We ran DFT-HSE06 on the point defect Be(B) in h-boron nitride in P6_3/mmc, no. 194 (net spin moment: 1 μB for charge 0, 0 μB for charge -1) (remark: such energies were too low in their lab check) and found that its vertical emission energy for radiative capture of an electron by the defect in charge state 0 is 4.49 eV and its vertical optical ionization energy, hole to the valence band, initial charge state 0 is 1.06 eV. When the (Ta(Hf) + Sn(Hf)) complex in monoclinic hafnium oxide (net spin moment: 1 μB for charge 0, 0 μB for charge -1) is calculated with DFT-r2SCAN (remark: one charge is never the lowest (negative U); such energies were too low in their lab check), the vertical emission energy for radiative capture of an electron by the defect in charge state 0 is 0.17 eV and the vertical photoionization energy for electron emission from charge state -1 is 2.26 eV.